{"formula": "a-Ge–As–Te (30 at.% Ge, 39 at.% As and 31 at.% Te)", "xc": "r2SCAN+rVV10", "remark": "a learned potential made the glass; this method failed its lab check; its conductivities tend to be low", "Allen-Feldman thermal conductivity (100 K) [W/(m K)]": 0.142, "Allen-Feldman thermal conductivity (150 K) [W/(m K)]": 0.150, "Allen-Feldman thermal conductivity (200 K) [W/(m K)]": 0.153, "Allen-Feldman thermal conductivity (250 K) [W/(m K)]": 0.155, "Allen-Feldman thermal conductivity (400 K) [W/(m K)]": 0.157, "Allen-Feldman thermal conductivity (500 K) [W/(m K)]": 0.157}